Calculated properties

## Sr2PtH4 (space group I4/mmm, #139), Rh_Pt center, sublattice concentration 1/5
hybrid DFT (HSE06) results
remark: doubtful
theoretical largest spacing between adjacent energy levels near the Fermi level: 0.742 eV

## CsCdVCl6 (space group P312, #149), neutral H_i center, simulation box of 27 atoms
hybrid DFT (HSE06) results
remark: doubtful
theoretical largest spacing between adjacent energy levels near the Fermi level: 2.161 eV

## Cs2CoS2F (space group P-3m1, #164), neutral Co_S center, simulation box of 24 atoms
DFT (r2SCAN) results
remark: doubtful
theoretical largest spacing between adjacent energy levels near the Fermi level: 0.344 eV
theoretical HOMO-LUMO gap: 0.344 eV

## Zr3S2Se4, neutral V_Zr center (next to 4 S and 2 Se) in a sheet, simulation box of 27 atoms
HISS results
theoretical largest spacing between adjacent energy levels near the Fermi level: 2.563 eV
theoretical HOMO-LUMO gap: 2.563 eV

## hexagonal GdInO3, Zr_In center, sublattice concentration 1/6
hybrid DFT (HSE06) results
theoretical largest spacing between adjacent energy levels near the Fermi level: 3.245 eV
theoretical HOMO-LUMO gap: 0.000 eV

## K2Ag2TiSe4 (space group C222), neutral Se-on-Ag antisite (site 2 of 2), 36-atom cell
SOGGA results
theoretical largest spacing between adjacent energy levels near the Fermi level: 1.234 eV
theoretical HOMO-LUMO gap: 0.054 eV

## Cd2Al7GeAs8S2 (space group Pm), close pair
TM results
remark: doubtful: a label or description may not fit the structure that was computed
theoretical largest spacing between adjacent energy levels near the Fermi level: 0.699 eV

## InAl2NAs2 (space group I-4m2, #119)
hybrid DFT (HSE06) results
theoretical largest spacing between adjacent energy levels near the Fermi level: 0.300 eV
theoretical HOMO-LUMO gap: 0.300 eV

## CaPb2O2Cl2, 2D sheet
hybrid DFT (HSE06) results
theoretical largest spacing between adjacent energy levels near the Fermi level: 4.148 eV
theoretical HOMO-LUMO gap: 4.148 eV

## Bi2Ge3O9 (space group P63/m), Ni substituting for Ge, 1 in 6
hybrid DFT (HSE06) results
theoretical largest spacing between adjacent energy levels near the Fermi level: 1.549 eV
theoretical HOMO-LUMO gap: 1.079 eV
total spin magnetic moment of the cell: 4 μ_B
largest local spin magnetic moment μ_spin: 2.145 μ_B

## In3Ga2AlSb6 (space group Pm, #6), As_Sb center (next to 1 Ga and 3 In), sublattice concentration 1/12
hybrid DFT (HSE06) results
theoretical largest spacing between adjacent energy levels near the Fermi level: 0.498 eV
theoretical HOMO-LUMO gap: 0.498 eV

## MgB2F8 (space group C2/m, #12), neutral V_F center (site 1 of 3), simulation box of 33 atoms
RS-DDH results
remark: doubtful
theoretical largest spacing between adjacent energy levels near the Fermi level: 6.926 eV